Simulation summary

crystal; space group; theory; remark; formation energy referenced to the R3̄m phases of CuAlO₂ and CuLaO₂ [meV per atom]
Cu₃La₂AlO₆ (copper lanthanum aluminum oxide); C2/m, no. 12; DFT-PBEsol; doubtful: the cell and its end members may not have kept one structure; 107.6